DFT-r2SCAN gives a (110) slab of cubic Cs<sub>2</sub>LiBiO<sub>3</sub> (P2<sub>1</sub>3) a surface energy per unit area of 0.2 J/m². r²SCAN+rVV10 gives the (11-20) surface of KGaSnSi4P2 (P3m1) a surface energy per unit area of 1.2 J/m². DFT-r2SCAN predicts that a (10-13) slab of hexagonal ScNb<sub>4</sub>B<sub>6</sub>P<sub>2</sub> (P-6m2) has a surface energy per unit area of 2.5 J/m². DFT-r2SCAN gives a (01-15) slab of rhombohedral Na<sub>2</sub>Ga<sub>3</sub>N<sub>3</sub>H<sub>2</sub> (R3m) (remark: may be polar) a surface energy per unit area of 1.3 J/m². DFT-r2SCAN gives a (11-26) slab of rhombohedral nickel(III) oxide (R-3c) a surface energy per unit area of 1.6 J/m². r²SCAN+U predicts that a (11-1) slab of monoclinic Cu<sub>2</sub>HgO<sub>2</sub> (C2/m) has a surface energy per unit area of 0.4 J/m². DFT-r2SCAN gives a (001) slab of orthorhombic boron oxyfluoride (Pbca) a surface energy per unit area of 0.0 J/m². DFT-r2SCAN predicts that a (211) slab of spinel MgRh<sub>2</sub>O<sub>4</sub> (Fd-3m) has a surface energy per unit area of 2.0 J/m². DFT-r2SCAN gives the (11-22) surface of BaPt3Ge2 (P6/mmm) (remark: perhaps lowered by a distortion) a surface energy per unit area of 0.5 J/m². r²SCAN+rVV10 gives a (0001) slab of hexagonal Ca<sub>2</sub>PtInGaAs<sub>3</sub> (P-6m2) a surface energy per unit area of 1.1 J/m². r²SCAN+rVV10 predicts that a (001) slab of monoclinic Y<sub>4</sub>CoSc<sub>3</sub>W<sub>4</sub>O<sub>24</sub> (Cc) (spin-restricted) has a surface energy per unit area of 1.5 J/m². DFT-r2SCAN predicts that a (001) slab of tetragonal WTc<sub>3</sub> (P4<sub>2</sub>/mmc) has a surface energy per unit area of 3.0 J/m².